DFT results

[r2SCAN+rVV10] Si(110) surface with all other surface sites capped by H, reaction AsH3(g) → AsH2* + H* (dissociative adsorption) at two bonded surface atoms (bare Ge and bare Ge), 1.25 nm² slab cell: d(As-Ge) of the new bond, product = 2.46 Å, d(H-Ge) of the new bond, product = 1.54 Å
[r2SCAN+rVV10] otherwise H-covered Ge(001)-2×1, reaction AsH2C(CH3)3(g) → AsHC(CH3)3* + H* (dissociative adsorption) at the two atoms of one dimer (bare Ge and bare Ge), 2.56 nm² cell: d(As-Ge) of the new bond, product = 2.43 Å, d(H-Ge) of the new bond, product = 1.54 Å